- gas-phase addition MoO2Br2 + SiCl(CH3)3 → MoO(Si(CH3)3(O))Br2Cl: PW6B95-D3(BJ)//ωB97X-D3(BJ) (remark: not checked against measurements) Δ‡H at 298 K (singlet PES, referenced to separated reactants) 79.0 kJ/mol
- amorphous In-Ga-O with In:Ga = 2:1, hydroxyl's O at interstitial H (charge +1): r2SCAN meta-GGA (remark: such values missed their lab check; a learned potential made the glass; some sites include a lasting rearrangement of the glass) average magnitude of C_Q = e²qQ/h for ¹⁷O across 33 sites 5.23 MHz, minimum absolute nuclear quadrupole coupling constant C_Q of oxygen-17 among 33 sites 2.96 MHz, upper end of the range of ¹⁷O C_Q magnitudes across 33 sites 7.89 MHz, standard deviation (1σ) of the magnitude of the ¹⁷O quadrupolar coupling constant C_Q over 33 sites 1.25 MHz, ⟨abs(C_Q)⟩ of ¹⁷O over 7 sites bonded to 2 In 6.50 MHz, unsigned ¹⁷O QCC (C_Q), avg. of the 4 O(2 In, 1 Ga) sites 5.77 MHz